formula & space group & case & observed & method & remark & result \\
\hline
FeB-type TiSi & - & - & - & r2SCAN & - & density of states within about 0.2 eV of the Fermi level 0.278 states/eV per atom \\
cadmium zinc oxide CdZnO$_{2}$ & P$\bar{4}$m2 & neutral zinc vacancy (V$_{\mathrm{Zn}}$), 32-atom simulation cell & - & HSE06 & doubtful & net spin moment of the cell 2 μB \\
Lu$_{2}$Si$_{2}$O$_{7}$(110) slab & C2/m & 5.3 Å thick & - & PBEsol & - & mean distance to the nearest neighbour 1.726 Å; distance between the film's outermost nuclei 4.100 Å; shortest distance between two atoms 1.620 Å \\
monoclinic HfO$_{2}$ & P2$_{1}$/c & neutral interstitial hafnium (Hf$_{\mathrm{i}}$), Hf-rich limit, 24-atom supercell & - & PBEsol & doubtful & defect formation energy 5.47 eV \\
BaSrTa2O6 & P4/mmm & neutral Ta vacancy, 30-atom cell, from the pure elements & - & r2SCAN & - & defect formation energy 0.32 eV \\
Ta-W-Mo compound TaWMo$_{2}$ & Fm$\bar{3}$m & neutral molybdenum vacancy (V$_{\mathrm{Mo}}$), 32-atom simulation cell & - & PBEsol & - & density of states within about 0.4 eV of the Fermi level 0.578 states/eV per atom \\
theta-Al$_{2}$O$_{3}$ & - & neutral oxygen vacancy (V$_{\mathrm{O}}$) (site 3 of 3), 30-atom simulation cell & undoped Al2O3 (θ, C2/m): band gap 7.4 eV & HSE06@PBE & - & calculated widest gap near the Fermi level 4.595 eV; calculated gap between filled and empty levels 4.595 eV \\
tetragonal YBa$_{2}$Cu$_{3}$O$_{6}$(101) slab & - & 3.7 Å thick & - & PW91 & doubtful: it includes the strain energy of another functional's geometry & surface energy 0.78 J/m² \\
Mg17La2 & P63/mmc & neutral La vacancy (18-fold site), 38-atom cell & - & LAK & - & density of states within about 0.4 eV of the Fermi level 0.402 states/eV per atom \\
hafnium zirconium titanium nitride HfZrTiN$_{3}$ & Imm2 & - & - & revPBE & - & density of states within about 0.2 eV of the Fermi level 0.398 states/eV per atom \\
bulk Janus 3R-MoSSe & - & ultrathin sheet, 1-layer-thick film & - & HSEsol & doubtful & ionization potential 6.50 eV \\
Bi2Sb2PO4Cl & Cm & - & - & MACE-MPA-0 (machine-learned potential) & - & volume 19.4 Å³ per atom \\
CuPt-ordered In$_{2}$PAs & - & - & - & PBEsol & - & lattice constant a 4.231 Å; lattice constant c 20.74 Å; density 5.199 g/cm³; mean distance to the nearest neighbour 2.570 Å; shortest distance between two atoms 2.548 Å \\
hafnium titanium nitride HfTiN & Cmmm & (010) facet, 15.1 Å thick & - & PBE & - & mean distance to the nearest neighbour 2.136 Å; distance between the film's outermost nuclei 14.17 Å; shortest distance between two atoms 2.090 Å \\
W$_{2}$Mo$_{2}$S$_{7}$Se & Cm & neutral tungsten vacancy (V$_{\mathrm{W}}$) (next to 4 S and 2 Se), pure-element reservoirs, 24-atom supercell & - & PBE+D3(BJ) & - & defect formation energy 5.61 eV \\
PbGeSSe & Pmn2$_{1}$ & - & - & PBE & - & energy of formation -0.38 eV per atom \\